Simulation summary

## AuIn2Pd (No. 225)
DFT-r2SCAN results
lowest optical phonon frequency at Γ (imaginary shown as negative): 69.98 cm^-1

## CaO6PbS (No. 149)
DFT-HSE06 results
calculated direct band gap: 3.457 eV

## Co5Si (P2/m)
DFT-PBEsol results
remark: doubtful: it relaxed to a cell whose proportions differ from the given one's by over 8%
volume per atom: 10.3 Å³/atom

## CdCuPt2 (No. 99)
r²SCAN-L results
calculated electronic band gap: 0.00 eV